Formula  Space group  Case  measured  Functional  Result
Al2AsSb  R3m  +2% uniaxial strain along [11-20]  -  DFT (r2SCAN)  a-axis lattice constant 4.194 angstrom; c lattice constant 20.52 angstrom; calculated density 3.943 g cm⁻³; mean nearest-neighbor separation 2.520 angstrom; shortest Al–X distance (X in the first shell) 2.465 angstrom; maximum first-shell Al–neighbour separation r_max 2.668 angstrom
rutile MgF2  -  (001) biaxial strain, ε∥ = -3.6%, ε⊥ = 0  unstrained MgF2 (P42/mnm): optical gap 11.8 eV (single crystal, approximate one-photon absorption edge)  HSE06@PBE  computed energy gap 9.81 eV
VP2O7  P21  -  -  hybrid DFT (HSE06)  net magnetization 0.10 μB per atom
Pb3Hf3Al2C2  P-4m2  -  -  DFT (PBE)  near-Fermi-level density of states (DOS, window half-width ≈ 0.2 eV) 0.497 states/eV per atom